r2SCAN run on (001) twinning interface in monoclinic ZrO2 (remark: may depend on the cell's size) finished: largest interstitial void radius, measured to the nearest nucleus = 2.15 Å
r2SCAN run on (21-32) twin boundary in TaN with the WC structure finished: largest interstitial void radius, measured to the nearest nucleus = 2.07 Å
r2SCAN run on (012) twinning interface in monoclinic HfO2 (remark: a lower structure may exist; may depend on the cell's size; the boundary is a wide layer) finished: largest interstitial void radius, measured to the nearest nucleus = 2.36 Å
r2SCAN run on Σ13 (510)[001] STGB in CsCl-type NiAl finished: largest interstitial void radius, measured to the nearest nucleus = 2.19 Å
r2SCAN run on the Σ53 (6-41)[11-2] symmetric tilt grain boundary in fcc Al finished: largest interstitial void radius, measured to the nearest nucleus = 2.14 Å
r2SCAN run on asymmetric 33.6° grain boundary (-2 -13 5)/(-3 -3 2) (Σ33) in bcc W finished: largest interstitial void radius (void center to nearest nucleus) = 2.14 Å
r2SCAN run on Σ59 (7-13)[11-2] symmetric tilt grain boundary in diamond-cubic C finished: largest interstitial void radius, measured to the nearest nucleus = 1.90 Å
r2SCAN run on asymmetrical (0 0 1)/(-7 7 2) tilt grain boundary formed by a 78.6° relative rotation around [110] in the CsCl-type phase of RuAl finished: largest interstitial void radius (void center to nearest nucleus) = 2.22 Å
r2SCAN run on Σ29 (730)[001] symmetric tilt grain boundary in bcc Ta finished: largest interstitial void radius, measured to the nearest nucleus = 2.29 Å
r2SCAN run on the (11-22)[1-100] symmetric tilt grain boundary in hcp Ti (remark: r2SCAN puts another bulk phase lower; may depend on the cell's size; the boundary is a wide layer) finished: largest interstitial void radius, measured to the nearest nucleus = 2.05 Å
r2SCAN run on Σ59 (553)[1-10] symmetric tilt grain boundary in diamond-cubic Si (remark: may depend on the cell's size) finished: largest interstitial void radius, measured to the nearest nucleus = 2.72 Å
r2SCAN run on the asymmetric 54.0° grain boundary (-2 -11 8)/(-4 -1 2) (Σ63) in L12 Al3Sc finished: largest interstitial void radius (void center to nearest nucleus) = 2.45 Å
r2SCAN run on asymmetric 61.9° grain boundary (1 -5 5)/(-7 -1 1) (Σ17) in CsCl-type OsAl finished: largest interstitial void radius (void center to nearest nucleus) = 2.27 Å
r2SCAN run on asymmetric Σ3 (7 7 -11)/(-5 -5 13) tilt boundary about [1-10] in face-centred cubic copper (remark: a lower structure may exist) finished: largest interstitial void radius, measured to the nearest nucleus = 1.91 Å
r2SCAN run on Σ9 (114)[1-10] symmetric tilt grain boundary in rock-salt HfN finished: largest interstitial void radius, measured to the nearest nucleus = 2.23 Å
r2SCAN run on Sc-rich anti-phase boundary on the (1 0 0) plane with translation vector 1/2[1 -1 1] in ScAl (CsCl structure) (remark: without spin, though a magnetic state lies lower) finished: largest interstitial void radius (void center to nearest nucleus) = 2.03 Å